Computed values

| formula | system | method | remark | total spin-up minus spin-down population of the Si atoms [electrons] | total spin-up minus spin-down population of the Sn atoms [electrons] | total spin-up minus spin-down population of the Te atoms [electrons] |
|---|---|---|---|---|---|---|
| Si-I | Sn–Te defect pair (Sn_Si–Te_Si), +1 charge state, S = 1/2, near-C3v symmetry | r2SCAN on HSE06 geometries | probably depends on the cell's size | 0.95 | 0.04 | 0.01 |